First-principles data

CuAu-ordered In₀.₅Ga₀.₅Sb, neutral Sb_Ga defect, supercell size: 32 atoms, reference: pure elements
functional: GGA-PBE
remark: doubtful: it includes the strain energy of another functional's geometry
defect formation energy: 1.75 eV

ordered Ga₀.₈Al₀.₂As (Cm), neutral V_As defect (site 5 of 5), supercell size: 30 atoms, reference: pure elements
functional: GGA-PBE
defect formation energy: 3.33 eV

NaCuAs (P63/mmc), neutral Cu vacancy, 24-atom cell, from the pure elements
functional: r²SCAN
remark: doubtful
defect formation energy: 1.03 eV

Al3P2As (P3m1), neutral As vacancy, 24-atom cell, from the pure elements
functional: GGA-PBE
remark: doubtful: it includes the strain energy of another functional's geometry
defect formation energy: 3.66 eV

LiNbO3-type TaLiO₃, neutral Ta_Li defect, supercell size: 40 atoms, reference: pure elements
functional: GGA-PBE
defect formation energy: 4.04 eV

PtSe2, neutral Pt-on-Se antisite in a sheet, 36-atom cell, Pt-rich
functional: MACE-MPA-0 (machine-learned potential)
defect formation energy: 1.58 eV

Al₁₀MoNb (P312), neutral V_Al defect (site 3 of 5), supercell size: 36 atoms, reference: pure elements
functional: GGA-PBEsol
defect formation energy: 2.12 eV

Al₃Ga₂YN₆ (Cm), neutral V_Al defect (site 3 of 3), supercell size: 36 atoms, reference: pure elements
functional: GGA-PBE
defect formation energy: 8.41 eV